Calculations on a (011)-oriented YScSe3 surface (Cmcm, no. 63) with r²SCAN+rVV10 yield an ionization potential of 6.04 eV.
Calculations on a (20-1)-oriented PbAl4O8 surface (C2/m, no. 12) with DFT (r2SCAN) yield an ionization potential of 8.09 eV.